Calculated properties

Formula	Symmetry	Case	Functional	Remark	Result
AuAg4	No. 139	(110) surface plane, 6.1-Å-thick slab	hybrid DFT (HSE06)	doubtful	density of states within about 0.2 eV of the Fermi level 0.296 states/eV per atom
Sc4Pd2CuIn	No. 166	(10-10) surface plane, 6.8-Å-thick slab	hybrid DFT (HSE06)	-	density of states within about 0.2 eV of the Fermi level 0.524 states/eV per atom
CoNi	P-6m2	(11-20) surface, 4.9 Å film	BEEF-vdW	-	density of states within about 0.2 eV of the Fermi level 1.479 states/eV per atom; spin polarisation near the Fermi level -76.56 %; largest spin moment on one atom 1.956 μB
Zr3Pd2Al	No. 123	(101) surface plane, 11.7-Å-thick slab	v2-sregTM	-	density of states within about 0.2 eV of the Fermi level 0.853 states/eV per atom
Y3Pd2Al	P4/mmm	(110) surface, 9.8 Å film	DFT-PBEsol	-	density of states within about 0.2 eV of the Fermi level 0.626 states/eV per atom
Zn2Al7	No. 162	(10-10) surface plane, 12.7-Å-thick slab	DFT-PBEsol	-	density of states within about 0.2 eV of the Fermi level 0.453 states/eV per atom
NbMo2	I4/mmm	(110) surface, 11.2 Å film	DFT-PBEsol	doubtful	density of states within about 0.2 eV of the Fermi level 0.689 states/eV per atom
Pd2AsTe	P-6m2	(11-20) surface, 4.0 Å film	hybrid DFT (HSE06)	doubtful	density of states within about 0.2 eV of the Fermi level 0.582 states/eV per atom
SrPt2Zn4	No. 136	(100) surface plane, 11.5-Å-thick slab	HISS	-	density of states within about 0.2 eV of the Fermi level 0.281 states/eV per atom
D019 WIr3	-	(10-10) surface plane, 19.0-Å-thick slab	DFT (r2SCAN)	doubtful	density of states within about 0.2 eV of the Fermi level 0.623 states/eV per atom
La2NiAl4Ge2	I4/mmm	-	DFT (r2SCAN)	-	density of states within about 0.2 eV of the Fermi level 0.506 states/eV per atom
LuCuSi	No. 194	(11-20) surface plane, 6.1-Å-thick slab	optB88-vdW	-	density of states within about 0.2 eV of the Fermi level 0.831 states/eV per atom
YScPt2	No. 225	(110) surface plane, 9.5-Å-thick slab	DFT-PBEsol	-	density of states within about 0.2 eV of the Fermi level 0.598 states/eV per atom
Cr3Pd2	No. 139	(110) surface plane, 5.9-Å-thick slab	DFT (r2SCAN)	doubtful	density of states within about 0.2 eV of the Fermi level 0.883 states/eV per atom; spin polarisation near the Fermi level 44.56 %; largest spin moment on one atom 3.401 μB
YCoSb2	No. 129	-	DFT (r2SCAN)	-	density of states within about 0.2 eV of the Fermi level 0.481 states/eV per atom; spin polarisation near the Fermi level -18.85 %; largest spin moment on one atom 1.213 μB
NiSn3	No. 176	(0001) surface plane, 7.9-Å-thick slab	rVV10	doubtful	density of states within about 0.2 eV of the Fermi level 0.568 states/eV per atom
TiPt	Pnma	-	DFT-PBEsol	-	density of states within about 0.2 eV of the Fermi level 0.726 states/eV per atom
W5Mo	No. 12	(110) surface plane, 12.0-Å-thick slab	r²SCAN+SOC	-	density of states within about 0.2 eV of the Fermi level 0.629 states/eV per atom
Au2Cu3	No. 166	-	DFT (r2SCAN)	-	density of states within about 0.2 eV of the Fermi level 0.280 states/eV per atom
Cu5Ge	No. 65	(100) surface plane, 7.3-Å-thick slab	hybrid DFT (HSE06)	-	density of states within about 0.2 eV of the Fermi level 0.251 states/eV per atom
Fe4CoPt3	No. 139	(100) surface plane, 9.4-Å-thick slab	HISS	doubtful: the cells may be in different spin or electronic states, so their differences needn't come from the stated change	density of states within about 0.2 eV of the Fermi level 0.242 states/eV per atom; spin polarisation near the Fermi level -12.53 %; largest spin moment on one atom 3.600 μB
YAu	No. 63	(100) surface plane, 9.2-Å-thick slab	r²SCAN+SOC	-	density of states within about 0.2 eV of the Fermi level 0.655 states/eV per atom
Ni2CuAl4	No. 166	-	DFT (LDA)	-	density of states within about 0.2 eV of the Fermi level 0.342 states/eV per atom
TiMoSi	No. 62	(001) surface plane, 12.0-Å-thick slab	DFT-PBEsol	-	density of states within about 0.2 eV of the Fermi level 0.616 states/eV per atom